Calculated properties

r²SCAN run on amorphous mixed oxide of indium, gallium and zinc in the atomic proportions 3:1:1, O atom (bonded to 4 In; 3.55 Å from the defect) at interstitial H (charge +1; as a hydroxyl; nearest metals Zn at 2.4 Å, In at 2.6 Å, In at 2.7 Å, In at 2.8 Å and In at 3.4 Å) (remark: not checked against measurements; a learned potential made the glass; without the cell's charged background, about 0.2 eV higher per unit of positive charge; with the core hole its sign may differ) finished: initial-state O 1s binding-energy shift (relative to its element's mean in the defect-free film) = 0.21 eV, initial-state O 1s binding-energy shift (relative to the same atom without the defect) = 0.13 eV
PBEsol ΔSCF on r²SCAN+rVV10 geometries run on pristine Ta(110), surface Ta atom (bonded to H and 10 Ta, and to C and Si of the adsorbate; 0.1 Å above the adsorbate-free surface's top heavy atom) beside reacted SiMe2(NMe2)2 (split into C4H12NSi (on Ta), C2H5N (on Ta) and H (on Ta)), coverage 0.81 per nm² (remark: its lab check passed, but had no case like this; other products may be lower) finished: core-level Ta 4f7/2 binding energy (from the Fermi level, calibrated to one measured line) = 22.09 eV, core-level Ta 4f7/2 binding-energy shift (relative to the substrate's own line) = 0.53 eV
HSE06 on r²SCAN geometries run on amorphous mixed oxide of indium, gallium and zinc in the atomic proportions 1:3:2, Zn atom (bonded to 5 O; to 4 O without the defect; 2.35 Å from the defect) at interstitial H (charge -1; as a hydroxyl; nearest metals Zn at 2.4 Å, Zn at 2.4 Å, Zn at 2.4 Å, Ga at 2.6 Å and In at 2.7 Å) (remark: such values missed their lab check; a learned potential made the glass; metals trap two of the electrons, and in HSE06 such forms are almost never as stable as charge +1; includes a lasting rearrangement of the glass) finished: quadrupole coupling C_Q of ⁶⁷Zn = -21.5 MHz
r²SCAN+rVV10 run on clean bixbyite In2O3(111), ligand transfer O* + POCl3 → O-POCl2* + Cl*, which hands Cl to a top In atom (originally bonded to 5 O), 1.78 nm² cell (remark: not checked against measurements; the ligand ends on another atom) finished: reaction energy (from the separated reactants to the product) = -3.16 eV, reaction energy (from the separated reactants to the product, at the best site found) = -3.48 eV
rev-vdW-DF2 with HSE06 band edges run on rhombohedral barium metatitanate, substitutional Pd on the Ti site, with the pure elements as reservoirs (remark: not checked against measurements) finished: formation energy with Fermi level in mid gap = 8.74 eV, most stable charge with Fermi level in mid gap = 0.00 e
harmonic transition-state theory on rev-vdW-DF2 run on the reaction CO* → C* + O* on Ir(111) precovered with 3.9 CO per nm², 1.03 nm² cell (remark: this method missed its lab check on clean surfaces' barriers) finished: log10 of the forward rate constant in s⁻¹ (200 °C) = -20.7, log10 of the forward rate constant in s⁻¹ (300 °C) = -15.0, log10 of the forward rate constant in s⁻¹ (400 °C) = -11.0, log10 of the backward rate constant in s⁻¹ (300 °C, per site at unit coverages) = -3.9, log10 of the reaction probability per collision from the gas (300 °C, if the layer doesn't block it) = -14.7
transition-state theory on PBEsol with r²SCAN+rVV10's prefactor run on one Bi adatom at the A step of Al(111), the step with a square microfacet (remark: the same calculation in r2SCAN+rVV10 missed its lab check on barriers) finished: rate per path of descending the step by a hop (25 °C) = 31000 s⁻¹, rate per path of descending the step by a hop (100 °C) = 1.1e+06 s⁻¹, rate per path of descending the step by a hop (250 °C) = 6.1e+07 s⁻¹, rate per path of descending the step by a hop (400 °C) = 5.8e+08 s⁻¹
HISS run on rutile TiO2 (P42/mnm), Zn on Ti's site, net spin 1 μB at charge -1 and 0 μB at charge -2 (remark: one charge is never the lowest (negative U); depends on the cell's size; such values missed their lab check) finished: effective phonon energy (charge -1, along the -1/-2 configuration coordinate) = 36 meV, relaxation energy (charge -2, from the geometry of charge -1) = 1.67 eV, Huang Rhys factor (charge -2, from the geometry of charge -1) = 39, effective phonon energy (charge -2, along the -1/-2 configuration coordinate) = 39 meV, emission width at 0 K (electron capture at charge -1) = 0.60 eV